DFT results

acetone adsorbed on bare Ru(0001), molecular adsorbate, areal density 0.99 nm⁻² / rev-vdW-DF2 / d_min(C_ads-Ru_surf) 2.14 Å